First-principles data

A (001) slab of B1 PuSb (12.3 Å thick film) was studied in PBEsol+SOC, where its magnetization M equals 2.34 μB per atom.